Computed values

hydroxylated α-Al2O3(0001) with 15.3 × 10¹⁴ bridging OH cm⁻² and 0.7 × 10¹⁴ adsorbed HCl cm⁻², reaction HCl(g) → HCl(surface, split or whole), 1.37 nm² supercell; RPA@PBEsol//r²SCAN+rVV10 (remark: not checked against measurements); cumulative average reaction energy up to this coverage, starting from zero -0.74 eV
initially bare Si(100), with buckled dimers (p(2×2)), after adsorbing 5.1 H per nm², reaction H(g) → H(surface), 1.18 nm² cell; RPBE//r²SCAN+rVV10 (remark: r2SCAN+rVV10 missed its lab check on metals); cumulative average reaction energy up to this coverage, starting from zero -3.15 eV
hydroxylated m-HfO2(001) (7.6 bridging OH nm⁻²) after exchange of 1.9 OH nm⁻² for Br, reaction OH(surface) + HBr(g) → Br(surface) + H2O(g), 1.05 nm² supercell; rev-vdW-DF2//r²SCAN+rVV10 (remark: not checked against measurements); cumulative average reaction energy up to this coverage, starting from zero 0.00 eV; avg. reaction energy, initial coverage 0.9 nm⁻², final coverage as stated 0.05 eV
pre-fluorinated wurtzite ZnO(10-10) (rearranged, F-bearing) that has lost 4.5 O/nm² and gained 2 F in place of each lost atom, reaction O(surface) + 2 HF(g) → 2 F(surface) + H2O(g), 1.34 nm² supercell; HSE06//r²SCAN+rVV10 (remark: not checked against measurements; a rebuilt layer, which a real surface needn't reach); cumulative average reaction energy up to this coverage, starting from zero -1.12 eV; avg. reaction energy, initial coverage 3.0 nm⁻², final coverage as stated -0.90 eV
H-terminated Si0.5Ge0.5(100)-(2×1) (one H per dimer atom) after adsorption of 13.1 O atoms/nm², reaction H2O(g) → O(surface) + H2(g), 1.23 nm² supercell; RPBE//r²SCAN+rVV10 (remark: r2SCAN+rVV10 missed its lab check on metals; a rebuilt layer, which a real surface needn't reach; one random arrangement of the alloy); cumulative average reaction energy up to this coverage, starting from zero -0.93 eV
rearranged form of α-cristobalite SiO2(101) with NH2, after replacing 2.5 NH2 per nm² by Cl, reaction NH2(surface) + 1/2 Cl2(g) → Cl(surface) + 1/2 N2(g) + H2(g), 1.63 nm² supercell; r²SCAN+rVV10 (remark: not checked against measurements; the surface is metastable, as it has a lower form); cumulative average reaction energy up to this coverage, starting from zero -0.27 eV
bare Cu(100) following oxygen adsorption, 23.7 × 10¹⁴ cm⁻² O added, reaction H2O(g) → O(surface) + H2(g), 1.01 nm² supercell; r²SCAN+rVV10 (remark: this method missed its lab check; a rebuilt layer, which a real surface needn't reach; its electronic state is in doubt; r2SCAN+rVV10's magnetism here may be an artefact); cumulative average reaction energy up to this coverage, starting from zero 0.96 eV
AlN(10-10) slab, initially bare, with F surface coverage of 8.6 atoms per square nanometre, reaction F(g) → F(surface), 0.93 nm² supercell; rev-vdW-DF2//r²SCAN+rVV10 (remark: not checked against measurements; a rebuilt layer, which a real surface needn't reach); cumulative average reaction energy up to this coverage, starting from zero -5.30 eV
bare Ir(111) following hydrogen adsorption, 3.9 × 10¹⁴ cm⁻² H added, reaction H(g) → H(surface), 0.76 nm² supercell; rev-vdW-DF2//r²SCAN+rVV10 (remark: r2SCAN+rVV10 missed its lab check); cumulative average reaction energy up to this coverage, starting from zero -2.94 eV
Mo(110), with half a layer of O in threefold hollows (2×1), after adsorbing 14.3 Cl per nm², reaction Cl(g) → Cl(surface), 1.12 nm² cell; rev-vdW-DF2//r²SCAN+rVV10 (remark: r2SCAN+rVV10 missed its lab check; a rebuilt layer, which a real surface needn't reach); cumulative average reaction energy up to this coverage, starting from zero -2.85 eV
fluorinated In2O3(111) (bixbyite), 3.4 bridging F per nm², after replacing each of 1.7 O per nm² with 2 F, reaction O(surface) + 2 HF(g) → 2 F(surface) + H2O(g), 1.78 nm² supercell; r²SCAN+rVV10 (remark: not checked against measurements); cumulative average reaction energy up to this coverage, starting from zero -1.58 eV; avg. reaction energy, initial coverage 1.1 nm⁻², final coverage as stated -1.62 eV